First-principles data

crystal & functional & Mo-C bond length to the leaving ligand in the reactant [angstrom] & Σ(Wiberg-Mayer bond orders) to the leaving ligand & relaxed force constant of the cleaved bond, before cleavage [N/m] & net Bader charge on the leaving group in the reactant [e] & electronic dissociation energy with fragments kept at their geometries in the reactant [kJ/mol] \\
\hline
gas-phase reaction Mo(CO)5(OH2) → Mo(CO)4(OH2) + CO & PBE0-D3(BJ) & 2.048 & 0.81 & 192 & -0.24 & 182 \\
gas-phase reaction MoCpMe(CO)3 → MoCp(CO)3 + Me & PBE0-D3(BJ) & 2.298 & 0.63 & 142 & -0.26 & 243 \\